First-principles data

Calculations on the (110) facet of TlAs (F-43m) (film thickness 11.2 Å) with GGA-PBE (remark: doubtful: the gap is so narrow that the bands may be crossed or inverted) yield a calculated E_gap of 0.1 eV. With GGA-PBE, we obtain for a neutral vacancy (V_Sb) in rhombohedral Sb (R-3m) (supercell of 32 atoms) a mean density of states in a window of roughly ±0.4 eV centred on EF of 0.318 states/eV per atom. Calculations on NiSi2 (Fm-3m) with GGA-PBE yield a bulk modulus of 141 GPa. With GGA-PBE, we obtain for Al4CuPt (P4/mmm) a mean density of states in a window of roughly ±0.4 eV centred on EF of 0.344 states/eV per atom.